Crystal, Symmetry, Method, Calculated minimum direct band gap [eV]
Li5TiN3, I-4m2, r2SCAN, 0.84